Calculated properties

We ran Boltzmann equation in PET-MAD, on a structure that the potential relaxed and DFT didn't on K2GeTeO6 (R3) (temperature: 300) and found that its orientationally averaged κph at T = 300 K from the BTE with MLIP force constants is 5.32 W m⁻¹ K⁻¹, its κph at 300 K along the most thermally conductive direction, from the BTE using a machine learning potential (MLP) is 6.66 W m⁻¹ K⁻¹, its lattice thermal conductivity along the least conductive direction at 300 K (BTE, machine-learned potential) is 2.65 W m⁻¹ K⁻¹, its lattice thermal conductivity anisotropy ratio κ_max/κ_min at 300 K (BTE, machine-learned potential) is 2.51, its Tr(κL)/3 of the isotope-pure crystal at 300 K from the phonon Boltzmann equation with an ML interatomic potential is 5.38 W m⁻¹ K⁻¹ and its mean relative phonon linewidth at 300 K (BTE, machine-learning potential) is 1.9 %. We ran Boltzmann equation in PET-MAD, on a structure that the potential relaxed and DFT didn't on LaGePO6 (P312) (temperature: 300, grain: 20) and found that its orientationally averaged κph at T = 300 K from the BTE with MLIP force constants is 9.46 W m⁻¹ K⁻¹, its κph at 300 K along the most thermally conductive direction, from the BTE using a machine learning potential (MLP) is 10.13 W m⁻¹ K⁻¹, its lattice thermal conductivity along the least conductive direction at 300 K (BTE, machine-learned potential) is 8.13 W m⁻¹ K⁻¹, its lattice thermal conductivity anisotropy ratio κ_max/κ_min at 300 K (BTE, machine-learned potential) is 1.25, its Tr(κL)/3 of the isotope-pure crystal at 300 K from the phonon Boltzmann equation with an ML interatomic potential is 9.52 W m⁻¹ K⁻¹ and its mean relative phonon linewidth at 300 K (BTE, machine-learning potential) is 1.3 %. We ran Boltzmann equation in PET-OMat, on a structure that the potential relaxed and DFT didn't on the thallium uranium oxide Tl6UO12 (R-3) (temperature: 300) and found that its orientationally averaged κph at T = 300 K from the BTE with MLIP force constants is 1.68 W m⁻¹ K⁻¹, its κph at 300 K along the most thermally conductive direction, from the BTE using a machine learning potential (MLP) is 2.02 W m⁻¹ K⁻¹, its lattice thermal conductivity along the least conductive direction at 300 K (BTE, machine-learned potential) is 1.52 W m⁻¹ K⁻¹, its lattice thermal conductivity anisotropy ratio κ_max/κ_min at 300 K (BTE, machine-learned potential) is 1.33, its Tr(κL)/3 of the isotope-pure crystal at 300 K from the phonon Boltzmann equation with an ML interatomic potential is 1.69 W m⁻¹ K⁻¹ and its mean relative phonon linewidth at 300 K (BTE, machine-learning potential) is 6.5 %. We ran Boltzmann equation in PET-MAD, on a structure that the potential relaxed and DFT didn't on the calcium indium phosphide Ca3In2P4 (Pnnm) (temperature: 300) and found that its orientationally averaged κph at T = 300 K from the BTE with MLIP force constants is 1.79 W m⁻¹ K⁻¹, its κph at 300 K along the most thermally conductive direction, from the BTE using a machine learning potential (MLP) is 2.44 W m⁻¹ K⁻¹, its lattice thermal conductivity along the least conductive direction at 300 K (BTE, machine-learned potential) is 1.40 W m⁻¹ K⁻¹, its lattice thermal conductivity anisotropy ratio κ_max/κ_min at 300 K (BTE, machine-learned potential) is 1.74, its Tr(κL)/3 of the isotope-pure crystal at 300 K from the phonon Boltzmann equation with an ML interatomic potential is 1.80 W m⁻¹ K⁻¹ and its mean relative phonon linewidth at 300 K (BTE, machine-learning potential) is 2.8 %.